Calculated properties

Calculations on the reaction Ru(tmm)(CO)3 → Ru(tmm)(CO)2* + CO* (Ru(tmm)(CO)3 = tricarbonyl(trimethylenemethane)ruthenium) at a full inhibitor layer of phenol (bound by phenol → C6H5O* + ½ H2; 2.5 per nm²), less one molecule per cell, on clean Ru(0001) surface (simulation cell cross-section 1.57 nm²) with r2SCAN+rVV10 yield a Bader partial charge on the reacting C atom in the transition-state structure of 0.47 e. With r2SCAN+rVV10, we obtain for the reaction C2H5S2* → C2H5S* + S* at a full inhibitor layer of 1,2-ethanedithiol (bound by ethanedithiol → C2H5S2* + ½ H2; 3.4 per nm²) on clean W(110) surface (simulation cell cross-section 1.48 nm²) a Bader partial charge on the reacting C atom in the transition-state structure of -0.17 e.